InAl3SbAs3 (space group Pm) | MACE-MPA-0 (machine-learned potential) | formation energy from the elements -0.33 eV/atom
Al3B2P5 (space group Imm2) | HSE06 hybrid DFT | unit-cell parameter a 3.558 Å | length of lattice vector b 18.38 Å | c lattice constant 5.068 Å | mass density 2.580 g/cm3 | mean nearest-neighbour distance 2.120 Å | mean nearest-neighbour (NN) distance of aluminum for a coordination number of 4 2.330 Å
Co2NbSi3 (space group P-4m2) | DFT (PBEsol) | bulk modulus B_0 193 GPa
Nb4TeS (space group Imma) | OFR2 (remark: doubtful: it includes the strain energy of another functional's geometry) | ΔE_mix vs. P4/nmm Nb2Te and P4/nmm Nb2S -9.369 meV/atom